Relaxed structures from a DFT study of Mg on Ti's site next to interstitial H in SrTiO3 (I4/mcm)

They can include metastable forms, forms that only their symmetry keeps from distorting, and reference structures, such as a clean host or a free molecule. Many lattices were held, and may come from another functional. Learned potentials proposed many of the starting structures, and made any amorphous part.

A supercell with the defect (1 H, 1 Mg, 78 O, 26 Sr and 25 Ti atoms, net moment 1 μB), relaxed in HSE06:
131
Lattice="11.0356 -5.5178 0 8.2767 8.2767 3.913 -2.7588 2.759 11.7386" pbc="T T T"
Mg 0.067 -0.003 0.137
Sr 2.748 0.03 1.947
Sr 8.245 0.03 1.94
Sr 5.498 2.782 1.917
O 8.347 -2.752 1.997
Sr 11.031 -2.725 1.971
O 5.38 -0.063 1.998
O 10.903 -0.072 1.999
O 2.899 2.812 2.006
O 6.822 6.936 3.651
Ti 8.25 -2.741 3.836
O 1.354 1.339 3.834
Ti 5.528 5.607 3.821
O 6.869 -1.41 3.892
O 12.392 -1.414 3.89
Ti 5.5 0.034 3.855
Ti 10.996 0.014 3.865
O 6.863 1.354 3.855
O 12.383 1.353 3.858
Ti 2.778 2.816 3.866
Ti 8.271 2.794 3.868
Ti 13.745 2.768 3.868
O 6.915 4.135 3.885
O 12.454 4.099 3.906
Ti 11.004 5.566 3.869
O 9.626 -4.162 4.031
O 4.107 -1.422 4.043
O 4.107 1.334 4.001
O 9.626 1.325 4.006
O 15.137 1.317 3.981
O 9.667 4.071 4.041
O 15.223 4.072 4.022
O 9.718 6.827 4.035
O 9.631 -1.417 4.051
O 4.125 4.09 4.097
Sr 11.023 -2.752 5.834
Sr 2.742 0.023 5.828
Sr 8.254 0.009 5.83
Sr 13.782 0.009 5.835
Sr 5.515 2.785 5.825
Sr 11.023 2.757 5.847
Sr 8.287 5.527 5.844
Sr 13.761 5.528 5.844
O 8.109 -2.828 5.89
O 5.589 -0.003 5.9
O 11.122 -0.01 5.91
O 2.601 2.687 5.908
O 8.154 2.693 5.902
O 13.694 2.686 5.904
Sr 16.512 2.76 5.871
O 11.145 5.48 5.918
O 5.663 5.584 5.892
O 8.084 8.162 5.993
Ti 8.215 -2.761 7.706
O 4.125 4.091 7.721
O 15.154 4.101 7.743
O 9.635 -1.447 7.767
Ti 5.499 0.038 7.756
Ti 11.013 0.009 7.779
O 4.086 1.333 7.782
O 9.611 1.318 7.797
O 15.149 1.328 7.807
Ti 2.743 2.792 7.758
Ti 8.263 2.786 7.767
Ti 13.763 2.784 7.781
O 9.636 4.08 7.764
Ti 5.521 5.561 7.76
Ti 11.022 5.554 7.774
O 9.635 6.836 7.814
Ti 8.256 8.318 7.784
O 6.871 -1.399 7.904
O 6.848 1.352 7.943
O 1.365 4.114 7.92
O 6.883 4.103 7.896
O 12.407 4.094 7.915
O 1.326 1.364 7.975
O 12.38 1.354 7.957
O 6.853 6.855 8.035
Sr 2.695 0.02 9.723
Sr 8.254 -0.015 9.707
Sr -0.03 2.758 9.745
Sr 5.496 2.775 9.713
Sr 2.722 5.528 9.743
Sr 8.258 5.525 9.748
Sr 13.747 5.519 9.738
O 8.41 -2.736 9.789
O 10.903 -0.056 9.811
O 5.346 -0.034 9.803
O 8.347 2.734 9.817
Sr 11.016 2.743 9.752
O 2.86 2.768 9.82
O 13.916 2.788 9.817
O 5.376 5.41 9.82
O 10.912 5.429 9.815
Sr 5.49 8.262 9.75
O 8.385 8.27 9.835
O 12.465 1.342 11.629
O 6.866 -1.347 11.707
Ti 10.949 -0.006 11.696
Ti 5.42 0.059 11.664
O 6.958 1.203 11.678
O 1.408 1.324 11.671
Ti 13.738 2.749 11.689
Ti 2.712 2.81 11.678
Ti 8.274 2.779 11.681
O 6.818 4.004 11.716
O 1.347 4.09 11.712
O 12.376 4.089 11.723
Ti 5.483 5.512 11.666
Ti 10.989 5.552 11.667
O 6.91 6.797 11.678
O 12.389 6.844 11.669
Ti 8.257 8.309 11.68
O 6.845 9.579 11.687
O 4.151 1.388 11.84
O 9.705 1.429 11.83
O 4.174 6.887 11.815
O 9.66 6.879 11.812
O 9.661 -1.286 11.937
O 4.082 4.133 11.893
O 9.575 4.14 11.856
O 15.147 4.141 11.949
Sr 13.622 5.556 13.589
Sr 5.539 8.155 13.621
O 13.624 2.632 13.718
Sr 11.009 2.769 13.665
O 5.615 5.504 13.74
Sr 8.26 5.527 13.663
O 11.098 5.502 13.727
O 8.166 8.19 13.73
H 15.959 4.96 13.985
